## Pt5Ni4 (space group I4/mmm, tetragonal), (110) slab, 17.0 Å thick
r2SCAN results
surface energy σ: 1.99 J/m2

## NiBi2F8, freestanding sheet
HSE06 results
E_vac − E_CBM: 3.94 eV